Computed values

monoclinic HfO2, C_O-Cu_i pair, charge 0, spin 1/2, on the O site with 4 Hf at a mean 2.20 Å, about C1 symmetry, nucleus: Hf with 6 O at 2.04 to 2.25 Å and 1 C at 2.33 Å, 2.33 Å from the atom with the most spin by r²SCAN on HSE06 geometries (remark: hardly checked against measurements for such a metal; the isotropic part lacks core polarization) → isotropic ¹⁷⁷Hf hyperfine coupling a 86.5 MHz, axial ¹⁷⁷Hf hyperfine coupling b (A∥ = a + 2b) 13.1 MHz